Simulation summary

compound, case, theory, remark, infrared intensity per cell for polarization perpendicular to the surface [km/mol]
H-passivated Si(100)-2×1 surface made up of H–Si–Si–H dimers, "band of the rock of CH3 bonded to C (mixed with the C-C stretch of CH3 bonded to C; rock of CH3 bonded to N; the 2nd highest in wavenumber of 4 such; 4 modes per cell) at the reacting site after the step Si-H* + Hf(NEtMe)4 → Si-Hf(NEtMe)3* + HNEtMe, cell area 1.2 nm²", rev-vdW-DF2, not checked against measurements; the product may have lower forms, 5.0
α-cristobalite SiO2(101) surface with 4.9 single silanol groups per nm², "band of the O-H stretch of weakly hydrogen-bonded OH bonded to Si (the lower in wavenumber of 2 such; one mode per cell) at the reacting site after the step O-H* + HfCl4 → O-HfCl3* + HCl, cell area 1.6 nm²", DFT-PBEsol, not checked against measurements; the product may have lower forms, 130
"β-Si3N4(0001) (NH2: 6.0 nm⁻², NH: 6.0 nm⁻²)", "band of the N-H stretch of hydrogen-bonded NH2 bonded to Hf and Si (one mode per cell) at the reacting site after the step N-H* + Hf(OMe)4 → N-Hf(OMe)3* + MeOH, cell area 1.5 nm²", rev-vdW-DF2, not checked against measurements; the product may have lower forms, 29